When Ge4S2SeTe in Pm is calculated with rev-vdW-DF2, the calculated band gap Eg is 0.6 eV.
We ran WC on hexagonal Li2CdSn in P-6m2 and found that its calculated band gap Eg is 0.0 eV.
We ran GW (G0W0 from PBEsol) on orthorhombic Cu2WS2Se2 in Fmm2 (under 4 GPa) and found that its calculated band gap Eg is 1.1 eV.
We ran AM05 on rhombohedral AlInO3 in R3c ((0001) in-plane biaxial strain of -0.8%) and found that its calculated band gap Eg is 2.5 eV.